Simulation summary

Q: What does RPBE//rev-vdW-DF2 give for the reaction Ti(N(CH3)2)4* → Ti(N(CH3)2)3* + N(CH3)2* on Si-terminated C54-TiSi2(111) precovered with 8.8 Si per nm² (surface cell area 1.82 nm²) (remark: the barrier may be far too high, as the path may not begin at the reactant's lowest pose; the search may have missed a lower arrangement of the layer; DFT didn't follow the whole path; the reactant is unbound in this method, so this means little)?
A: The ETS − EIS, with the adsorbed reactant as initial state is 0.73 eV.

Q: What does RPBE//rev-vdW-DF2 give for the breakup of adsorbed SiOC(CF₃)(CHC(CF₃)(O)) into surface-bound hfac and one Si adatom on the rhodium (111) surface (hfac: hexafluoroacetylacetonate)?
A: The ETS − EIS, with the adsorbed reactant as initial state is 0.78 eV.

Q: What does optB88-vdW//rev-vdW-DF2 give for the surface reaction SiCl₂F* → SiCl₂* + F* on the Si-terminated IrSi(011) surface (axes b < a < c) (remark: the same calculation in rev-vdW-DF2 missed its lab check)?
A: The ETS − EIS, with the adsorbed reactant as initial state is 0.32 eV.

Task: estimate the r²SCAN+rVV10//rev-vdW-DF2 result for Al(CH₂CHCH₂)(a) → Al(a) + CH₂CHCH₂(a) on the (110) face of RhAl exposing both Al and Rh (remark: the same calculation in rev-vdW-DF2 missed its lab check).
Answer: ETS − EIS, with the adsorbed reactant as initial state 0.66 eV

Task: estimate the r²SCAN+rVV10//rev-vdW-DF2 result for surface decomposition of CH₂CCH* to CHCCH* + H* on the Al termination of RuAl(100) (remark: the same calculation in rev-vdW-DF2 missed its lab check).
Answer: ETS − EIS, with the adsorbed reactant as initial state 1.50 eV

Task: estimate the optB88-vdW//rev-vdW-DF2 result for the elementary step SiHN(C(CH₃)(NCH₃))(CH₃)* → SiN(C(CH₃)(NCH₃))(CH₃)* + H* on CoSi(100) with mixed Co/Si termination (remark: the same calculation in rev-vdW-DF2 missed its lab check).
Answer: ETS − EIS, with the adsorbed reactant as initial state 0.29 eV

Task: estimate the r²SCAN+rVV10//rev-vdW-DF2 result for the elementary step Ni(PF₃)₂* → Ni(PF₃)* + PF₃* on NiSi(111) with mixed Ni/Si termination (remark: the same calculation in rev-vdW-DF2 missed its lab check).
Answer: ETS − EIS, with the adsorbed reactant as initial state 0.61 eV

Q: What does RPBE//rev-vdW-DF2 give for the elementary step CH₃NHC* → CH₃NC* + H* at the Al/Co-terminated (110) surface of CoAl?
A: The ETS − EIS, with the adsorbed reactant as initial state is 1.50 eV.

Q: What does rev-vdW-DF2 give for the reaction Sc(CH3)Br2* → ScBr2* + CH3* on Al/Sc-terminated Al3Sc(111) (remark: this method missed its lab check)?
A: The ETS − EIS, with the adsorbed reactant as initial state is 0.58 eV.

Q: What does RPBE//rev-vdW-DF2 give for the breakup of surface-bound TaNCl into surface-bound TaCl and N fragments on (10-11)-oriented, N-terminated epsilon-phase TaN (remark: the saddle has no imaginary mode on a rigid slab)?
A: The ETS − EIS, with the adsorbed reactant as initial state is 1.36 eV.

Q: What does rev-vdW-DF2 give for the bond scission of adsorbed SiCl₂CH₃ that gives CH₃* and SiCl₂* on the Si-terminated (10-12) surface of NbSi₂ (remark: this method missed its lab check)?
A: The ETS − EIS, with the adsorbed reactant as initial state is 0.95 eV.

Task: estimate the RPBE//rev-vdW-DF2 result for the elementary step CCHC(CHC)CHC* + * → CCHCCHC* + CHC* on Ni(111).
Answer: ETS − EIS, with the adsorbed reactant as initial state 1.29 eV